Computed values

| compound | system | method | remark | result |
|---|---|---|---|---|
| amorphous Ta2O5 with 4.7 OH per nm² | reaction [C2H5O]* + MoCl5 → Cl* + [C2H5O]MoCl4 at a full inhibitor layer of ethanol (bound by EtOH + OH* → C2H5O* + H2O; 4.7 per nm²), less one molecule per cell,, 1.27 nm² cell | HSE06-D3(BJ)//r2SCAN+rVV10 | not checked against measurements; from a constrained structure, not a true saddle; one patch of a glass that a learned potential made; the slab has a lower form; the top may be a constrained point on the way into the layer | saddle-point energy relative to the isolated reactants -0.54 eV |
| bare ruthenium(0001) | reaction [C2F3O2]* + Ru(tmm)(CO)3 → [C2F3O2]Ru(tmm)(CO)2* + CO (Ru(tmm)(CO)3 = tricarbonyl(trimethylenemethane)ruthenium) at a full inhibitor layer of CF3COOH (bound by CF3COOH → C2O2F3* + ½ H2; 6.3 per nm²), less one molecule per cell,, in-plane cell area 1.57 nm² | rev-vdW-DF2//r2SCAN+rVV10 | not checked against measurements; a higher saddle may lie on the way; an unconfirmed saddle | saddle-point energy relative to the isolated reactants 2.58 eV; activation barrier from the adsorbed state 2.83 eV |
| amorphous HfO2 with 6.7×10¹⁴ OH/cm² | reaction HfCl4 → HfCl3* + Cl* at a full inhibitor layer of trimethoxy(propyl)silane (bound by Si(nPr)(OMe)3 + H* → SiC5H13O2* + CH4O; 2.5 per nm²), less one molecule per cell,, in-plane cell area 1.19 nm² | optB88-vdW//r2SCAN+rVV10 | not checked against measurements; from a constrained structure, not a true saddle; one patch of a glass that a learned potential made | saddle-point energy relative to the isolated reactants -1.08 eV; activation barrier from the adsorbed state 0.71 eV; ETS(inhibited) − ETS(uninhibited), each at its best site 0.92 eV |
| amorphous SiO2 with 4.1×10¹⁴ OH/cm² | reaction [C11H19O2]* + RuO4 → [C11H19O2]O2RuO2* at a full inhibitor layer of 2,2,6,6-tetramethyl-3,5-heptanedione (enol) (bound by Hthd + OH* → C11H19O2* + H2O; 1.4 per nm²), less one molecule per cell,, in-plane cell area 1.45 nm² | r2SCAN+rVV10 | not checked against measurements; an unconfirmed saddle; one patch of a glass that a learned potential made; the slab has a lower form | saddle-point energy relative to the isolated reactants -0.18 eV; activation barrier from the adsorbed state 0.43 eV |